{"formula": "low-density a-InGaZnO4 model with ρ = 4.75 g·cm⁻³", "case": "O atom (bonded to 1 In, 2 Ga and 1 Zn; to 2 Ga and 1 Zn without the defect; 3.69 Å from the defect) at an O vacancy holding one H (charge -1; as H on metal; the missing O was bonded to 1 Ga and 3 Zn; nearest metals Ga at 1.7 Å, Zn at 1.8 Å, Zn at 2.1 Å, Ga at 3.7 Å and In at 3.7 Å)", "xc": "r2SCAN", "remark": "such values missed their lab check; a learned potential made the glass; it may ionize in a larger cell; metals trap two of the electrons, and in HSE06 such forms are almost never as stable as charge +1", "C_Q(¹⁷O) [MHz]": -3.48, "η_Q": 0.78}